Calculated properties

The (100) surface of PtCu2 in C2/m (11.9 Å film) was studied in MEAM (force field), where its surface energy equals 1.9 J/m2.
Within PET-OMAD-S (machine-learned potential), Sb4Se3Te3 in C2/m is found to have an energy of formation of -0.2 eV/atom.
A 2D slab of α-stannous oxide in P4/nmm (3-layer) was studied in r²SCAN+rVV10, where its cleavage energy equals 0.5 J/m2.
Within PBEsol, CeCu2Ge2 in I4/mmm is found to have a largest spin moment on one atom of 0.557 μB. Experiment gives CeCu2Ge2 (I4/mmm) an ordered moment of 0.74 μB (for Ce, incommensurate magnetic structure, neutron diffraction).
Within SevenNet-l3i5+D3(BJ) (machine-learned potential), Ba3 O8 Ta2 in R-3m is found to have a volume of 18 Å³/atom.
A neutral O vacancy in Ca4PSbO in I4mm (35-atom cell) was studied in PBE, where its calculated widest gap near the Fermi level equals 0.772 eV and its calculated gap between filled and empty levels equals 0.258 eV.
Within PBE, Sb incorporated on the Si sublattice (SbSi) in SiO2 (silicon dioxide) in Fddd (substitution level 1/12) is found to have a net spin moment of the cell of 1 μB and a largest spin moment on one atom of 0.351 μB.
the Co1 Ru1 Si2(0 0 1) surface in P2_1 (9.1 Å thick layer) was studied in PBEsol, where its work function equals 4.6 eV.
the Ge4 Ti1 V1(1 1 0) surface in F222 (6.5 Å thick layer) was studied in PBE, where its work function equals 4.3 eV.
Within LDA, ordered Zr0.25Ti0.75O2 in Cmmm is found to have a lattice constant a of 6.494 Å, a lattice constant b of 6.549 Å and a lattice constant c of 6.003 Å.
Within PBE, the F1 H3 Na4(1 1 0) surface in P4/mmm (7.2 Å thick layer) is found to have a surface energy of 0.2 J/m2.
A neutral Sb vacancy defect (VSb) in In3 P2 Sb1 in P3m1 (vs. pure elements, 24 atoms/cell) was studied in PBEsol (remark: doubtful), where its defect formation energy equals 1.6 eV.
Fe incorporated on the Zn sublattice (FeZn) (site 1 of 3) in ordered Mg0.25Zn0.75O in P3m1 (substitution level 1/12) was studied in PBE (remark: doubtful: the moment doesn't fit the electron count, so bands are partly filled on this k-mesh), where its net spin moment of the cell equals 4.36 μB and its largest spin moment on one atom equals 3.668 μB.
Within PBE, a film with its surfaces parallel to the (10-10) planes of Ti (titanium) (thickness ~11 Å, Nb replacing the outermost Ti atoms) is found to have a work function of 3.8 eV.
The (110) surface of Hf3TiCN3 in P4mm (9.0 Å film) was studied in r²SCAN+rVV10, where its work function equals 2.5 eV.
3R-copper indium oxide was studied in HSE06, where its calculated band gap equals 1.7 eV.
Ge incorporated on the Sb sublattice (GeSb) in As2 Ga4 P1 Sb1 in R3m (substitution level 1/4) was studied in PBE (remark: doubtful: the moment doesn't fit the electron count, so bands are partly filled on this k-mesh), where its net spin moment of the cell equals 0.536 μB and its largest spin moment on one atom equals 0.041 μB.
A sheet of Ta2Se5 in Pmmn (2 layers) was studied in PBE, where its ionization energy equals 6.1 eV.
A neutral Ge interstitial in Pt2GeSi in Pmc21 (32-atom cell) was studied in PBE, where its density of states within about 0.4 eV of the Fermi level equals 0.282 states/eV per atom.
Within PBE, the (010) surface of TaNb2N3 in Amm2 (5.9 Å film) is found to have a work function of 4.1 eV.
Within vdW-DF-C09, a 2D slab of Hf1 Se1 Te1 in P3m1 (2-layer) is found to have a density of states within about 0.2 eV of the Fermi level of 0.203 states/eV per atom.
the ordered ZnSe0.5Te0.5(11-20) surface in P3m1 (8.3 Å thick layer) was studied in PBEsol, where its electron affinity equals 3.6 eV.
Within PBE, the Ge1 Si1 W1(1 0 0) surface in C2/m (4.1 Å thick layer) is found to have a work function of 4.9 eV.
Cd4 Ge1 O8 Si1 in P3m1 was studied in PBEsol, where its calculated widest gap near the Fermi level equals 1.041 eV and its calculated gap between filled and empty levels equals 1.041 eV.
A film with its surfaces parallel to the (010) planes of Ga (elemental gallium) (slab thickness of about 12 Å) was studied in r2SCAN, where its density of states within about 0.2 eV of the Fermi level equals 0.561 states/eV per atom.
Within HSE06@PBE, the α-quartz germanium oxide(0001) surface in P3_221 (11.3 Å thick layer) is found to have a calculated smallest direct gap of 4.977 eV. When bulk GeO2 (hexagonal, quartz type, P3121) is measured, the band gap is 6.6 eV.
Within PBE, Co1 Mn1 Sc1 V1 in P4mm (remark: doubtful) is found to have a density of states within about 0.2 eV of the Fermi level of 0.437 states/eV per atom and a mean Fermi velocity of 2.361 10⁵ m/s.
Within rev-vdW-DF2, S1 Si1 Th1 in I4/mmm (remark: doubtful) is found to have a density of states within about 0.4 eV of the Fermi level of 0.204 states/eV per atom.
Within PET-OMat-S (machine-learned potential), the Co2 Sb1(1 0 0) surface in P4/nmm (3.7 Å thick layer) is found to have a surface energy of 1.0 J/m2.
the ordered In0.75Ga0.25N(11-20) surface in R3m (6.9 Å thick layer) was studied in r2SCAN (remark: doubtful: it includes the strain energy of another functional's geometry), where its surface energy equals 1.5 J/m2.
Within PBE, a neutral H interstitial in CdO in Fm-3m (32-atom cell, Cd-rich) (remark: doubtful) is found to have a defect formation energy of 0.2 eV.
Ge2 S3 Sb4 Te5 in Pm was studied in rev-vdW-DF2, where its volume equals 28 Å³/atom.